Computed values

TiIrGe in #187 (-1.5% uniaxial deformation along [0001]) was studied in DFT (PBEsol), where its cell volume per atom equals 14.6 Å^3/atom.
Within r2SCAN meta-GGA, Ta3S2 in I4/mmm is found to have an electronic density of states near the Fermi level (within about 0.2 eV) of 0.417 states/eV per atom.